First-principles data

- scheelite calcium tungstate: PBEsol theoretical smallest direct gap 3.995 eV